Simulation summary

a collision-limit estimate on PBE0-D3(BJ) gives the gas-phase reaction [ZnBr2]2 → 2 ZnBr2 (remark: not checked against measurements) an upper-limit estimate of log10(k∞ / s⁻¹) at T = 200 °C of 7.0, an upper-limit estimate of log10(k∞ / s⁻¹) at T = 300 °C of 8.7 and an upper-limit estimate of log10(k∞ / s⁻¹) at T = 400 °C of 9.9.

a collision-limit estimate on ωB97M(2)//PBE0-D3(BJ) predicts that the gas-phase reaction SnH3Et → SnH2Et + H (remark: not checked against measurements) has an upper-limit estimate of log10(k∞ / s⁻¹) at T = 200 °C of -18.5, an upper-limit estimate of log10(k∞ / s⁻¹) at T = 300 °C of -12.4 and an upper-limit estimate of log10(k∞ / s⁻¹) at T = 400 °C of -8.0.

a collision-limit estimate on ωB97M(2)//PBE0-D3(BJ) gives the gas-phase reaction GaCl3(C2H4) → GaCl3 + C2H4 (remark: not checked against measurements) an upper-limit estimate of log10(k∞ / s⁻¹) at T = 200 °C of 12.0 and an upper-limit estimate of log10(k∞ / s⁻¹) at T = 300 °C of 12.8.

a collision-limit estimate on ωB97M-V//PBE0-D3(BJ) gives the gas-phase reaction TiEt2 → TiEt + Et (remark: not checked against measurements; a ground state's spin is unsure) an upper-limit estimate of log10(k∞ / s⁻¹) at T = 200 °C of -6.9, an upper-limit estimate of log10(k∞ / s⁻¹) at T = 300 °C of -2.3 and an upper-limit estimate of log10(k∞ / s⁻¹) at T = 400 °C of 0.9.

a collision-limit estimate on r2SCAN-D4//PBE0-D3(BJ) gives the gas-phase reaction P(SiMe3)Cl2 → PCl2 + SiMe3 (remark: not checked against measurements) an upper-limit estimate of log10(k∞ / s⁻¹) at T = 200 °C of -9.4, an upper-limit estimate of log10(k∞ / s⁻¹) at T = 300 °C of -4.5 and an upper-limit estimate of log10(k∞ / s⁻¹) at T = 400 °C of -1.0.

a collision-limit estimate on r2SCAN-D4//PBE0-D3(BJ) predicts that the gas-phase reaction BH2(NiPr2) → BH2 + NiPr2 (remark: not checked against measurements) has an upper-limit estimate of log10(k∞ / s⁻¹) at T = 200 °C of -37.0, an upper-limit estimate of log10(k∞ / s⁻¹) at T = 300 °C of -27.1 and an upper-limit estimate of log10(k∞ / s⁻¹) at T = 400 °C of -20.2.

a collision-limit estimate on r2SCAN-D4//PBE0-D3(BJ) predicts that the gas-phase reaction Pd(PMe3)2 → Pd(PMe3) + PMe3 (remark: not checked against measurements) has an upper-limit estimate of log10(k∞ / s⁻¹) at T = 200 °C of -0.6, an upper-limit estimate of log10(k∞ / s⁻¹) at T = 300 °C of 2.7 and an upper-limit estimate of log10(k∞ / s⁻¹) at T = 400 °C of 5.0.

a collision-limit estimate on ωB97M(2)//PBE0-D3(BJ) predicts that the gas-phase reaction SiCl3(OMe) → SiCl2(OMe) + Cl (remark: not checked against measurements) has an upper-limit estimate of log10(k∞ / s⁻¹) at T = 200 °C of -34.5, an upper-limit estimate of log10(k∞ / s⁻¹) at T = 300 °C of -25.4 and an upper-limit estimate of log10(k∞ / s⁻¹) at T = 400 °C of -19.0.

a collision-limit estimate on CCSD(T)//PBE0-D3(BJ) gives the gas-phase reaction TaI5 → TaI4 + I (remark: not checked against measurements) an upper-limit estimate of log10(k∞ / s⁻¹) at T = 200 °C of -2.9, an upper-limit estimate of log10(k∞ / s⁻¹) at T = 300 °C of 0.6 and an upper-limit estimate of log10(k∞ / s⁻¹) at T = 400 °C of 3.0.

a collision-limit estimate on r2SCAN-D4//PBE0-D3(BJ) gives the gas-phase reaction Nb(NEt2)5 → Nb(NEt2)4 + NEt2 (remark: not checked against measurements) an upper-limit estimate of log10(k∞ / s⁻¹) at T = 200 °C of 2.0, an upper-limit estimate of log10(k∞ / s⁻¹) at T = 300 °C of 5.5 and an upper-limit estimate of log10(k∞ / s⁻¹) at T = 400 °C of 7.9.

a collision-limit estimate on ωB97M(2)//PBE0-D3(BJ) predicts that the gas-phase reaction Ta(OH)4 → Ta(OH)3 + OH (remark: not checked against measurements) has an upper-limit estimate of log10(k∞ / s⁻¹) at T = 200 °C of -29.7, an upper-limit estimate of log10(k∞ / s⁻¹) at T = 300 °C of -21.5 and an upper-limit estimate of log10(k∞ / s⁻¹) at T = 400 °C of -15.7.

a collision-limit estimate on ωB97M-V//PBE0-D3(BJ) predicts that the gas-phase reaction Si(OH)(OtBu)3 → Si(OH)(OtBu)2 + OtBu (remark: not checked against measurements) has an upper-limit estimate of log10(k∞ / s⁻¹) at T = 200 °C of -37.9, an upper-limit estimate of log10(k∞ / s⁻¹) at T = 300 °C of -27.5 and an upper-limit estimate of log10(k∞ / s⁻¹) at T = 400 °C of -20.3.

a collision-limit estimate on ωB97M-V//PBE0-D3(BJ) gives the gas-phase reaction SeH(SH) → SeH + SH (remark: not checked against measurements) an upper-limit estimate of log10(k∞ / s⁻¹) at T = 200 °C of -9.2, an upper-limit estimate of log10(k∞ / s⁻¹) at T = 300 °C of -4.7 and an upper-limit estimate of log10(k∞ / s⁻¹) at T = 400 °C of -1.6.

a collision-limit estimate on ωB97M(2)//PBE0-D3(BJ) gives the gas-phase reaction [Mg(vinyl)2]2 → 2 Mg(vinyl)2 (remark: not checked against measurements) an upper-limit estimate of log10(k∞ / s⁻¹) at T = 200 °C of 4.7, an upper-limit estimate of log10(k∞ / s⁻¹) at T = 300 °C of 7.4 and an upper-limit estimate of log10(k∞ / s⁻¹) at T = 400 °C of 9.2.

a collision-limit estimate on ωB97M(2)//PBE0-D3(BJ) gives the gas-phase reaction Ti(SiH3)Cl3 → TiCl3 + SiH3 (remark: not checked against measurements) an upper-limit estimate of log10(k∞ / s⁻¹) at T = 200 °C of -0.8, an upper-limit estimate of log10(k∞ / s⁻¹) at T = 300 °C of 2.5 and an upper-limit estimate of log10(k∞ / s⁻¹) at T = 400 °C of 4.8.

a collision-limit estimate on CCSD(T)//PBE0-D3(BJ) predicts that the gas-phase reaction WCl5(py) → WCl5 + pyridine (py: pyridine) (remark: not checked against measurements; spin-orbit coupling is treated only roughly) has an upper-limit estimate of log10(k∞ / s⁻¹) at T = 200 °C of 4.7, an upper-limit estimate of log10(k∞ / s⁻¹) at T = 300 °C of 7.1 and an upper-limit estimate of log10(k∞ / s⁻¹) at T = 400 °C of 8.8.

a collision-limit estimate on PBE0-D3(BJ) predicts that the gas-phase reaction AlHF2 → AlF2 + H (remark: not checked against measurements) has an upper-limit estimate of log10(k∞ / s⁻¹) at T = 200 °C of -20.8, an upper-limit estimate of log10(k∞ / s⁻¹) at T = 300 °C of -14.2 and an upper-limit estimate of log10(k∞ / s⁻¹) at T = 400 °C of -9.7.

a collision-limit estimate on r2SCAN-D4//PBE0-D3(BJ) gives the gas-phase reaction HfCl3(O2CH) → HfCl3 + O2CH (remark: not checked against measurements) an upper-limit estimate of log10(k∞ / s⁻¹) at T = 200 °C of -36.0, an upper-limit estimate of log10(k∞ / s⁻¹) at T = 300 °C of -26.5 and an upper-limit estimate of log10(k∞ / s⁻¹) at T = 400 °C of -19.8.

a collision-limit estimate on ωB97M-V//PBE0-D3(BJ) predicts that the gas-phase reaction Se(NCO)2 → Se(NCO) + NCO (remark: not checked against measurements) has an upper-limit estimate of log10(k∞ / s⁻¹) at T = 200 °C of -9.2, an upper-limit estimate of log10(k∞ / s⁻¹) at T = 300 °C of -4.4 and an upper-limit estimate of log10(k∞ / s⁻¹) at T = 400 °C of -1.1.

a collision-limit estimate on CCSD(T)//PBE0-D3(BJ) predicts that the gas-phase reaction InH3(C2H4) → InH3 + C2H4 (remark: not checked against measurements) has an upper-limit estimate of log10(k∞ / s⁻¹) at T = 200 °C of 12.2, an upper-limit estimate of log10(k∞ / s⁻¹) at T = 300 °C of 12.7 and an upper-limit estimate of log10(k∞ / s⁻¹) at T = 400 °C of 13.1.

a collision-limit estimate on CCSD(T)//PBE0-D3(BJ) predicts that the gas-phase reaction Hf(CF3)Cl3 → HfCl3 + CF3 (remark: not checked against measurements) has an upper-limit estimate of log10(k∞ / s⁻¹) at T = 200 °C of -14.0, an upper-limit estimate of log10(k∞ / s⁻¹) at T = 300 °C of -8.3 and an upper-limit estimate of log10(k∞ / s⁻¹) at T = 400 °C of -4.3.

a collision-limit estimate on ωB97M-V//PBE0-D3(BJ) predicts that the gas-phase reaction GaCl2(NH2) → GaCl(NH2) + Cl (remark: not checked against measurements) has an upper-limit estimate of log10(k∞ / s⁻¹) at T = 200 °C of -29.4, an upper-limit estimate of log10(k∞ / s⁻¹) at T = 300 °C of -21.3 and an upper-limit estimate of log10(k∞ / s⁻¹) at T = 400 °C of -15.6.

a collision-limit estimate on ωB97M-V//PBE0-D3(BJ) predicts that the gas-phase reaction Y(tfac)3 → Y(tfac)2 + tfac (tfac: trifluoroacetylacetonato) (remark: not checked against measurements; the functionals disagree widely) has an upper-limit estimate of log10(k∞ / s⁻¹) at T = 200 °C of -36.4, an upper-limit estimate of log10(k∞ / s⁻¹) at T = 300 °C of -26.4 and an upper-limit estimate of log10(k∞ / s⁻¹) at T = 400 °C of -19.3.

a collision-limit estimate on ωB97M(2)//PBE0-D3(BJ) gives the gas-phase reaction Ti(SiMe3)(OMe)3 → Ti(OMe)3 + SiMe3 (remark: not checked against measurements) an upper-limit estimate of log10(k∞ / s⁻¹) at T = 200 °C of -1.5, an upper-limit estimate of log10(k∞ / s⁻¹) at T = 300 °C of 2.5 and an upper-limit estimate of log10(k∞ / s⁻¹) at T = 400 °C of 5.2.

a collision-limit estimate on ωB97M(2)//PBE0-D3(BJ) predicts that the gas-phase reaction Rh(allyl)(CO)3 → Rh(allyl)(CO)2 + CO (remark: not checked against measurements; at the collision or kT/h limit) has an upper-limit estimate of log10(k∞ / s⁻¹) at T = 400 °C of 13.1.

a collision-limit estimate on r2SCAN-D4//PBE0-D3(BJ) gives the gas-phase reaction ScCl3(SMe2) → ScCl3 + Me2S (remark: not checked against measurements) an upper-limit estimate of log10(k∞ / s⁻¹) at T = 200 °C of 3.5, an upper-limit estimate of log10(k∞ / s⁻¹) at T = 300 °C of 6.0 and an upper-limit estimate of log10(k∞ / s⁻¹) at T = 400 °C of 7.7.

a collision-limit estimate on ωB97M-V//PBE0-D3(BJ) predicts that the gas-phase reaction MoH4 → MoH3 + H (remark: not checked against measurements) has an upper-limit estimate of log10(k∞ / s⁻¹) at T = 200 °C of -9.8, an upper-limit estimate of log10(k∞ / s⁻¹) at T = 300 °C of -5.1 and an upper-limit estimate of log10(k∞ / s⁻¹) at T = 400 °C of -1.8.

a collision-limit estimate on ωB97M-V//PBE0-D3(BJ) gives the gas-phase reaction SnCl3 → SnCl2 + Cl (remark: not checked against measurements) an upper-limit estimate of log10(k∞ / s⁻¹) at T = 200 °C of -3.9, an upper-limit estimate of log10(k∞ / s⁻¹) at T = 300 °C of -0.3 and an upper-limit estimate of log10(k∞ / s⁻¹) at T = 400 °C of 2.1.

a collision-limit estimate on ωB97M(2)//PBE0-D3(BJ) predicts that the gas-phase reaction [In(NEtMe)3]2 → 2 In(NEtMe)3 (remark: not checked against measurements) has an upper-limit estimate of log10(k∞ / s⁻¹) at T = 200 °C of 0.7, an upper-limit estimate of log10(k∞ / s⁻¹) at T = 300 °C of 4.4 and an upper-limit estimate of log10(k∞ / s⁻¹) at T = 400 °C of 7.0.

a collision-limit estimate on ωB97M-V//PBE0-D3(BJ) predicts that the gas-phase reaction [PbI2]2 → 2 PbI2 (remark: not checked against measurements) has an upper-limit estimate of log10(k∞ / s⁻¹) at T = 200 °C of 6.4, an upper-limit estimate of log10(k∞ / s⁻¹) at T = 300 °C of 8.7 and an upper-limit estimate of log10(k∞ / s⁻¹) at T = 400 °C of 10.3.

a collision-limit estimate on ωB97M-V//PBE0-D3(BJ) gives the gas-phase reaction ReCp(CO)2(CNMe) → ReCp(CO)2 + CNMe (CNMe: methyl isocyanide) (remark: not checked against measurements) an upper-limit estimate of log10(k∞ / s⁻¹) at T = 200 °C of -12.7, an upper-limit estimate of log10(k∞ / s⁻¹) at T = 300 °C of -7.4 and an upper-limit estimate of log10(k∞ / s⁻¹) at T = 400 °C of -3.7.

a collision-limit estimate on ωB97M-V//PBE0-D3(BJ) predicts that the gas-phase reaction P(SiMe3)3 → P(SiMe3)2 + SiMe3 (remark: not checked against measurements) has an upper-limit estimate of log10(k∞ / s⁻¹) at T = 200 °C of -16.7, an upper-limit estimate of log10(k∞ / s⁻¹) at T = 300 °C of -10.2 and an upper-limit estimate of log10(k∞ / s⁻¹) at T = 400 °C of -5.6.